DFT results

GeHfO$_4$ [P321]; LAK (remark: doubtful: it includes the strain energy of another functional's geometry); formation energy from the elements -2.68 eV/atom
MgCd$_2$Zn$_5$Se$_8$ [P3m1]; SevenNet-0 (machine-learned potential); bulk modulus K 51 GPa
Ga6AlAs6Sb [Cm], -1.6% biaxial strain in the (001) plane; DFT-PBEsol; theoretical E$_{gap}$ 0.34 eV
CrMn$_2$Sn [Fm$\bar{3}$m]; DFT-PBE (remark: doubtful); density ρ 8.475 g/cm^3; mean distance to the closest neighbouring atom 2.614 Å; a-axis length 6.036 Å; average Cr-site bond length (8 nearest neighbors) 2.614 Å